Computed values

[GAM] Y2Sc3In3N8 (space group Cmm2), neutral Sc vacancy defect (v_Sc) (site 1 of 2), supercell of 32 atoms: total spin moment per cell = 2.951 Bohr magnetons, maximum spin magnetic moment on a single atom = 0.322 Bohr magnetons
[DFT-LDA] C40 chromium disilicide, Y replacing Cr (Y_Cr), 11.1% Y doping (remark: doubtful: the moment doesn't fit the electron count, so bands are partly filled on this k-mesh): total spin moment per cell = 0.558 Bohr magnetons, maximum spin magnetic moment on a single atom = 0.121 Bohr magnetons
[HSE06+D3(BJ)] Al2TeSe (space group P3m1), Ge substituting for Al (site 2 of 4), 1 in 16 (remark: doubtful): total spin moment per cell = 0.500 Bohr magnetons, maximum spin magnetic moment on a single atom = 0.106 Bohr magnetons
[DFT (PBEsol)] tetragonal PbTiO3 (space group P4mm), C substituting for O (1-fold site), 1 in 18: total spin moment per cell = 2 Bohr magnetons, maximum spin magnetic moment on a single atom = 0.815 Bohr magnetons
[DFT (r2SCAN)] Mg2RuFeO6 (space group R3), neutral Li interstitial, 40-atom cell (remark: doubtful: the cells may be in different spin or electronic states, so their differences needn't come from the stated change): total spin moment per cell = 13 Bohr magnetons
[DFT (PBEsol)] KLi2SbSe4 (space group I-42m), Bi replacing Se (Bi_Se), 1 out of 16 (remark: doubtful): total spin moment per cell = 0.333 Bohr magnetons, maximum spin magnetic moment on a single atom = 0.086 Bohr magnetons
[PBEsol+SOC] YGaSe2 (space group R-3m), neutral Se-on-Ga antisite, 28-atom cell (remark: doubtful: the moment doesn't fit the electron count, so bands are partly filled on this k-mesh): total spin moment per cell = 2.892 Bohr magnetons, maximum spin magnetic moment on a single atom = 1.107 Bohr magnetons, max. abs. orbital moment on a single atom = 0.031 Bohr magnetons
[r2SCAN+D3(BJ)] MgZnHfO4 (space group Imma), neutral Mg-on-Hf antisite, 28-atom cell: total spin moment per cell = 1.994 Bohr magnetons, maximum spin magnetic moment on a single atom = 0.286 Bohr magnetons
[DFT (r2SCAN)] pyrite-type plumbic oxide, Cu replacing Pb (Cu_Pb), 1 out of 8: total spin moment per cell = 0.969 Bohr magnetons, maximum spin magnetic moment on a single atom = 0.578 Bohr magnetons
[DFT (PBEsol)] Rb2PdF2Cl2 (space group Pmm2), neutral F vacancy, 28-atom cell: total spin moment per cell = 1 Bohr magnetons, maximum spin magnetic moment on a single atom = 0.478 Bohr magnetons
[DFT (r2SCAN)] KMgSbCl6 (space group P312), Ge substituting for Sb, 25% Ge: total spin moment per cell = 1 Bohr magnetons, maximum spin magnetic moment on a single atom = 0.291 Bohr magnetons
[r2SCAN+rVV10] Ca2MnSbO6 (space group C2/m), Ge substituting for Sb, 1 in 4 (remark: not the ground state): total spin moment per cell = 15 Bohr magnetons, maximum spin magnetic moment on a single atom = 3.292 Bohr magnetons